When a substitutional Nb atom in the topmost atomic layer of the stepped Ir(211) surface is calculated with rev-vdW-DF2, the perpendicular height of niobium measured from the outermost atoms of the clean surface is 0.08 angstrom, the off-center displacement of Nb is 0.13 angstrom, the nearest-neighbor Nb–Ir distance is 2.62 angstrom, the q_Bader(Nb) is 1.30 e and the greatest distance moved by a host atom is 0.06 angstrom.